Computed values

Q: What does r2SCAN give for interstitial H near the interface of nitrided SiO2 on 4H-SiC(11-20) (amorphous SiO2 layer, 1.4 Å away from interface 1, bonded to 1 nitrogen when the charge is +1 and to 1 silicon when it is -1) (remark: one site in one model; shallow levels aren't counted; its depth differs with its charge)?
A: The lowest-formation-energy charge state with the Fermi level at the valence band edge of 4H-SiC is 1 e and the stable charge state at the CBM of 4H-SiC is -1 e.